Calculated properties

PBEsol ΔSCF on HSE06 geometries run on HfO2/SiO2 on (001) Si0.75Ge0.25 coherently strained to silicon, O atom (bonded to 2 Si at 1.65 to 1.66 Å with an angle of 142°; 2.1 Å from the defect's centre; 0.1 Å into the Si0.75Ge0.25 from the Si0.75Ge0.25/SiO2 interface at the channel's upper face) at a Si dangling bond (backed by one Ge, one O and one Si) with added F (charge 0; 0.2 Å into the Si0.75Ge0.25 from the Si0.75Ge0.25/SiO2 interface at the channel's upper face) in a stack (remark: atoms' shifts narrowly missed their lab check; one small model of the interface; the alloy is an ordered stand-in) finished: O 1s core-level shift relative to the same atom in the defect-free structure = 0.16 eV, ΔE_B^initial(O 1s) vs. the same atom without the defect = 0.15 eV, final-state term of ΔE_B(O 1s) relative to the same atom in the defect-free model = 0.01 eV
PBEsol ΔSCF on HSE06 geometries run on m-phase HfO2(001) on an amorphous SiO2 layer, O atom (bonded to 3 Hf at 2.02 to 2.09 Å; 2.5 Å from the defect's centre; 3.3 Å into the monoclinic HfO2 from the interface) at an O vacancy (charge -1; spin moment 1 μB; 2.5 Å into the monoclinic HfO2 from the interface) in a stack (remark: atoms' shifts narrowly missed their lab check; one small model of the interface; the mean of any spin-split line) finished: O 1s XPS chemical shift from the mean line inside the monoclinic HfO2 layer of the defect-free stack = -0.50 eV